Compound & Symmetry & System & Method & Remark & Isotropic ¹¹⁹Sn hyperfine coupling a [MHz] & Axial ¹¹⁹Sn hyperfine coupling b (A∥ = a + 2b) [MHz] \\
\hline
rutile tin(IV) oxide & P4$_2$/mnm & $\mathrm{Si_{Sn}}$, charge +1, spin 1/2, about C2v symmetry, nucleus: Sn with 6 O at 2.06 to 2.11 Å, 4.85 Å from the atom with the most spin & r2SCAN on HSE06 geometries & the isotropic part lacks core polarization & 12.3 & 0.40 \\
monoclinic hafnium(IV) oxide & - & ($\mathrm{V_{O}}$ + $\mathrm{Sn_{Hf}}$) complex, charge -1, spin 1/2, on the O site with 3 Hf at a mean 2.08 Å, about C1 symmetry, nucleus: Sn with 3 O at 2.12 to 2.44 Å, part of the defect and with the most spin & r2SCAN on HSE06 geometries & the isotropic part lacks core polarization & -9566 & -304 \\
diamond cubic Si & Fd-3m & N on Si's site next to Sn on Si's site, charge 0, spin 1/2, about C3v symmetry, nucleus: Sn with 3 Si at 2.54 Å and 1 N at 2.84 Å, part of the defect and with the most spin & DD-PBE0 on HSE06 geometries & the isotropic part lacks core polarization & -1891 & -274 \\
anatase titanium(IV) oxide & - & $\mathrm{Sn_{Ti}}$, charge +1, spin 1/2, about C2v symmetry, nucleus: Sn with 6 O at 2.00 to 2.19 Å, part of the defect, 2.19 Å from the atom with the most spin & HSE06 hybrid DFT & the isotropic part lacks core polarization & 125 & 5.14 \\
indium gallium zinc oxide & P2/m & ($\mathrm{V_{Ga}}$ + $\mathrm{Sn_{Ga}}$) complex, Ga and Zn ordered in rows, charge -1, spin 1/2, about C1 symmetry, nucleus: Sn with 5 O at 1.94 to 2.06 Å, part of the defect, 4.01 Å from the atom with the most spin & DD-PBE0 on HSE06 geometries & this charge is never the stable one; the isotropic part lacks core polarization & 3.58 & 0.37 \\
α-quartz silicon(IV) oxide & P3$_2$21 & ($\mathrm{V_{O}}$ + $\mathrm{Sn_{Si}}$) complex, charge +1, spin 1/2, about C1 symmetry, nucleus: Sn with 3 O at 1.93 to 1.95 Å, part of the defect and with the most spin & PBEsol on HSE06 geometries & this charge is never the stable one; the isotropic part lacks core polarization & -12338 & -319 \\